First-principles data

non-crystalline InGaZnO4, O atom (bonded to 1 In, 1 Ga and 1 Zn; 3.69 Å from the defect) at an O vacancy holding two H (charge +2; as one H on metal and a hydroxyl; the missing O was bonded to 3 In and 1 Zn; nearest metals Zn at 1.7 Å, In at 2.2 Å, In at 2.3 Å, In at 2.5 Å and Zn at 3.0 Å) by LAK on r2SCAN geometries (remark: such values missed their lab check; a learned potential made the glass) -> NQCC C_Q for ¹⁷O 5.19 MHz
CO2(ads) → CO(ads) + O(ads) on Mo(110) at an O precoverage of 10.7 nm⁻², 1.12 nm² of surface per periodic cell by harmonic transition-state theory on rev-vdW-DF2 (remark: this method missed its lab check on clean surfaces' barriers; the layer has a lower arrangement that the search missed) -> log10 k_fwd (s⁻¹) at 200 °C 11.4, log10 k_fwd (s⁻¹) at 300 °C 11.7, log10 k_fwd (s⁻¹) at 400 °C 11.9, log10 of the backward rate constant in site⁻¹ s⁻¹ at 300 °C and unit coverages -5.0